First-principles data

## PdCo2Fe2 (I4mm, #107), biaxially strained by +2.25% in the (100) plane, cell otherwise fixed
LDA results
mean distance to the nearest neighbour: 2.447 Å
shortest distance from Co to its first shell of neighbours: 2.367 Å
longest distance from Co to its first shell of neighbours: 2.820 Å

## CuAl (R-3m, #166), biaxially strained by -3% in the (0001) plane, cell otherwise fixed
GGA-PBEsol results
mean distance to the nearest neighbour: 2.552 Å
shortest distance from Al to its first shell of neighbours: 2.552 Å
longest distance from Al to its first shell of neighbours: 2.666 Å

## Hf2PbCaO6 (P4/mmm, #123), in the SrPbHf2O6 lattice
GGA-PBEsol results
mean distance to the nearest neighbour: 2.221 Å
mean distance from the Ca site to its 12 nearest neighbours: 2.876 Å

## Ga3AlPSb3 (P1), on the lattice of Ga3AlPAs3
GGA-PBE results
mean distance to the nearest neighbour: 2.394 Å
mean distance from the Sb site to its 4 nearest neighbours: 2.520 Å

## t-zirconia
GGA-PBEsol results
remark: doubtful
mean distance to the nearest neighbour: 2.073 Å
mean distance from the Zr site to its 4 nearest neighbours: 2.073 Å

## Hf2ZnMgO6 (R3, #146), biaxially strained by -2.4% in the (0001) plane, cell otherwise fixed
r²SCAN results
mean distance to the nearest neighbour: 1.996 Å
shortest distance from Zn to its first shell of neighbours: 2.016 Å
longest distance from Zn to its first shell of neighbours: 2.228 Å

## NbTi2HfN4 (P2/m, #10), +1.5% [100]/[010] shear strain
GGA-PBE results
mean distance to the nearest neighbour: 2.159 Å
shortest distance from Hf to its first shell of neighbours: 2.209 Å
longest distance from Hf to its first shell of neighbours: 2.222 Å

## Si2CGe (P-4m2, #115), -3% strain along [100], no Poisson relaxation
GGA-PBE results
mean distance to the nearest neighbour: 2.050 Å
shortest distance from Si to its first shell of neighbours: 1.957 Å
longest distance from Si to its first shell of neighbours: 1.980 Å

## Pd9PtFeMn (P3m1, #156), in the MnFePtNi9 lattice
GGA-PBEsol results
mean distance to the nearest neighbour: 2.475 Å
mean distance from the Pd site to its 12 nearest neighbours: 2.502 Å

## rock-salt PbSe (Fm-3m), +3% uniaxial strain along [110], other dimensions held
rev-vdW-DF2 results
mean distance to the nearest neighbour: 3.085 Å
shortest distance from Pb to its first shell of neighbours: 3.085 Å
longest distance from Pb to its first shell of neighbours: 3.131 Å

## MoSe2, sheet
GGA-PBE results
mean distance to the nearest neighbour: 2.548 Å
height between the outermost atoms: 3.744 Å
lattice constant a: 3.281 Å
lattice constant b: 5.967 Å
mean distance from the Se site to its 3 nearest neighbours: 2.575 Å

## zinc-blende mercury selenide (F-43m, #216)
GGA-PBEsol results
mean distance to the nearest neighbour: 2.662 Å
lattice constant a: 6.147 Å
mean distance from the Se site to its 4 nearest neighbours: 2.662 Å
experiment: a = 6.08 Å (zincblende)